Crystal  Case  Functional  Remark  E_ZPL (electron capture, initial charge 0) [eV]  Relaxation energy for electron capture in charge state 0 [eV]  Mean phonon energy ħω for electron capture at q = 0 [meV]  Huang–Rhys factor S (lower bound, electron capture, q = 0)  Classical electron capture barrier for charge state 0 [eV]  PL band width W(300 K) for electron capture by the 0 state [eV]
alpha-aluminum fluoride  Be incorporated on the Al sublattice  r2SCAN with HSE06 band edges + a polaron self-interaction correction  this method missed its lab check on levels  6.79  2.13  64  33.1  2.54  0.95